Calculated properties

adsorbed CHC on Ru(101̄5) by rev-vdW-DF2 -> net Bader charge of the adsorbate -0.76 e, change in work function due to adsorption of one adsorbate per 1.35 nm² -0.08 eV, highest harmonic vibrational frequency of the adsorbate 2952 cm^-1
MoO₂(acac) adsorbed on the Mo(321) surface, acac: acetylacetonate by rev-vdW-DF2 -> net Bader charge of the adsorbate -2.69 e, change in work function due to adsorption of one adsorbate per 1.67 nm² -0.52 eV, highest harmonic vibrational frequency of the adsorbate 3043 cm^-1
SiH2Cl adsorbed on Si-terminated NbSi2(10-12) by rev-vdW-DF2 -> net Bader charge of the adsorbate -0.55 e, change in work function due to adsorption of one adsorbate per 1.53 nm² 0.09 eV, highest harmonic vibrational frequency of the adsorbate 1469 cm^-1
Ir(acac)(CO)2 adsorbed on Ir(111) precovered with 7.4 Si per nm², 1.61 nm² cell, acac: acetylacetonate by rev-vdW-DF2 -> net Bader charge of the adsorbate -1.38 e, adsorption-induced work function change -0.82 eV, highest harmonic vibrational frequency of the adsorbate 3063 cm^-1
Rh(CO)₄ adsorbed on O-precovered Rh(111) with 4.0 O atoms per nm², simulation cell of 1.01 nm² in the surface plane by rev-vdW-DF2 (remark: a ligand is bound by another atom than usual; the layer rearranges into a higher form than its reference, and a lower one may exist; the search may have missed a lower arrangement of the layer) -> net Bader charge of the adsorbate -0.34 e, adsorption-induced work function change 0.20 eV, highest harmonic vibrational frequency of the adsorbate 2053 cm^-1
InMe3 adsorbed on bare α-quartz SiO2(0001), closed by siloxane bridges, coverage 0.70 per nm², intact by r2SCAN+rVV10 -> net Bader charge of the adsorbate 0.01 e, change in vacuum level on adsorption 0.15 eV
surface-bound SiI₂CH₂CHCH₂ on silicon-terminated CoSi₂(111) by rev-vdW-DF2 -> net Bader charge of the adsorbate -0.65 e, change in work function due to adsorption of one adsorbate per 1.12 nm² -0.30 eV, highest harmonic vibrational frequency of the adsorbate 3017 cm^-1
Ti(CH3NCH2)(N(CH3)2) adsorbed on Al-terminated Al3Ti(110) by rev-vdW-DF2 (remark: the program warned about an electronic state) -> net Bader charge of the adsorbate -1.06 e, change in work function due to adsorption of one adsorbate per 1.4 nm² -0.81 eV, highest harmonic vibrational frequency of the adsorbate 2985 cm^-1